Computed values

orthorhombic BAl2P2As (Imm2), (1 0 0) face, 5.5 Å film; DFT (r2SCAN); computed band gap E_g: 0.45 eV